According to HSE06 + SOC, electron transport in FeRuTe₄ [P2/m] has a max. power factor/τ (T = 300 K) of 26 ×10¹⁰ W/(m K² s), a max. power factor/τ (T = 600 K) of 64 ×10¹⁰ W/(m K² s) and a max. power factor/τ (T = 900 K) of 84 ×10¹⁰ W/(m K² s).

At the r2SCAN + SOC level, electrons in CuAuTeSe3 [P21/m] (remark: The undoped crystal's own electrons and holes change the coefficient by 10 μV/K or more up to 10¹⁹ per cm³ at 300 K, up to 10²⁰ at 600 K and up to 10²⁰ at 900 K, and the second set's often at heavier doping and lower temperature too. Those values hang on the gap, and on giving electrons and holes the same relaxation time. r2SCAN usually makes a gap too narrow. HSE06 gives these bands a gap of 0.37 eV) shows a peak relaxation-time-normalized power factor at 600 K with S at least 100 μV K⁻¹ in absolute value of 9.9 ×10¹⁰ W/(m K² s) and a peak relaxation-time-normalized power factor at 900 K with S at least 100 μV K⁻¹ in absolute value of 20 ×10¹⁰ W/(m K² s).

At the HSE06 + SOC level, holes in KAuSe2 [P4/mbm] shows a max. power factor/τ (T = 300 K) of 9.6 ×10¹⁰ W/(m K² s), a max. power factor/τ (T = 600 K) of 33 ×10¹⁰ W/(m K² s) and a max. power factor/τ (T = 900 K) of 53 ×10¹⁰ W/(m K² s).

At the r2SCAN + SOC level, holes in LiAlCl4 [P21/c] (remark: The holes are so heavy that they may hop rather than move in bands, which the calculation assumes) shows a max. power factor/τ (T = 300 K) of 6.6 ×10¹⁰ W/(m K² s), a max. power factor/τ (T = 600 K) of 7.5 ×10¹⁰ W/(m K² s) and a max. power factor/τ (T = 900 K) of 7.5 ×10¹⁰ W/(m K² s).